First-principles data

* gallium orthoarsenate in I4₁md: DFT-r2SCAN one-dimensional rms displacement of Ga atoms at 298 K 0.059 angstrom, one-dimensional rms displacement of As atoms at 298 K 0.055 angstrom, one-dimensional rms displacement of O atoms at 298 K 0.067 angstrom
* Ce₂N₂Se in P3̄m1: DFT-r2SCAN Raman shift Δν̃ of the most intense peak 380 cm⁻¹, strongest Raman peak area as % of total spectral area 70, Raman scattering efficiency of the most intense mode 10000 ×10⁻⁹ per cm per sr, combined scattering efficiency of all Raman-active modes 15000 ×10⁻⁹ per cm per sr, ⟨ε_∞⟩ 11.70